| compound | system | functional | C–Mo bond length at the defect [Å] |
|---|---|---|---|
| bixbyite In2O3 | complex formed by a C-for-O substitution and a Mo-for-In substitution, C1 geometry, q = +1 | RPBE at r²SCAN's lattice | 1.789 |